{"compound": "Ga3BNSb3", "space_group": "Amm2", "method": "optB86b-vdW", "remark": "doubtful: it includes the strain energy of another functional's geometry", "formation energy [eV per atom]": 0.11}
{"compound": "Pt2Si2S3O3", "space_group": "Cm", "method": "rSCAN", "remark": "doubtful: it includes the strain energy of another functional's geometry", "formation energy [eV per atom]": -1.20}
{"compound": "NaScSe2", "space_group": "R3m", "method": "RPA@r2SCAN", "formation energy [eV per atom]": -1.73}
{"compound": "CsMgBeI5", "space_group": "P1", "method": "MS2", "remark": "doubtful: it includes the strain energy of another functional's geometry", "formation energy [eV per atom]": -1.17}
{"compound": "NbMoS4", "space_group": "Amm2", "method": "LDA", "remark": "doubtful: it includes the strain energy of another functional's geometry", "formation energy [eV per atom]": -1.16}
{"compound": "ScY2ZnC", "space_group": "P4/mmm", "method": "LDA", "remark": "doubtful: it includes the strain energy of another functional's geometry", "formation energy [eV per atom]": -0.32}
{"compound": "Ba4Hg2BiAsSb2", "space_group": "Pm", "method": "HSE06", "formation energy [eV per atom]": -0.92}
{"compound": "Ga3AlY4O12", "space_group": "P-1", "method": "r²SCAN", "formation energy [eV per atom]": -3.16}